DFT results

Task: estimate the DFT (r2SCAN) result for monoclinic Mo₃HfN₄ in C2/m (-1% [001] uniaxial strain).
Answer: mean density of states in a window of roughly ±0.2 eV centred on EF 0.325 states/eV per atom, strain energy per atom 1.458 meV atom⁻¹ and uniaxial stress (+ tensile, − compressive) -4.375 GPa

Task: estimate the mBEEF result for tetragonal GaTlCr₄ in P4/nmm.
Answer: mean density of states in a window of roughly ±0.4 eV centred on EF 0.851 states/eV per atom, spin polarisation in the vicinity of the Fermi level 21.56 % and maximum atom-resolved spin moment 2.824 μB

Q: What does HSE06+D3(BJ) give for C12H16NiO2S8 in P-1 (at 2 GPa)?
A: The calculated energy band gap is 0.85 eV.

Task: estimate the PET-OMAD-S (machine-learned potential) result for orthorhombic SnSr₂Sb₂ in Immm.
Answer: bulk elastic modulus 40 GPa